bixbyite Sc₂O₃, Sc-site Cr, on the 8a site with 6 O neighbours at a mean 2.12 Å
functional: DD-RSH-CAM
remark: a charge may not be stable; less sure for a partly filled d or f shell; the host's gap may be too wide; this method missed its lab check
transition level above valence band (0/-1): 5.40 eV
transition level below conduction band (0/-1): 1.87 eV

amorphous multicomponent oxide with In, Ga and Zn cations in a mole ratio of 2:1:1, In atom (bonded to 5 O; to 6 O without the defect; 3.80 Å from the defect) at interstitial H (charge -1; as a hydroxyl; nearest metals In at 2.4 Å, Ga at 2.5 Å, In at 2.8 Å, In at 2.8 Å and In at 3.2 Å)
functional: LAK on r2SCAN geometries
remark: such values missed their lab check, which had only other elements; a learned potential made the glass; it may ionize in a larger cell; metals trap two of the electrons, and in HSE06 such forms are almost never as stable as charge +1; includes a lasting rearrangement of the glass
quadrupole coupling C_Q of ¹¹⁵In: 233 MHz